Simulation summary

compound  space group  functional  computed VBM–CBM gap [eV]
Ta2NbVO10  Amm2  PBE0  4.06